Compound	Symmetry	Theory	Result
YLa4S4	I4/m	r2SCAN+rVV10	resistivity times mean free path along worst axis 21.9 ×10⁻¹⁶ Ω m²
Ba2MgAg7	P-4m2	r2SCAN	electrons per atom (filled shells, Ba 5p) 6.0; band centre from the Fermi level (filled shells, Ba 5p) -14.04 eV; electrons per atom (filled shells, Ag 4d) 9.9; band centre from the Fermi level (filled shells, Ag 4d) -4.87 eV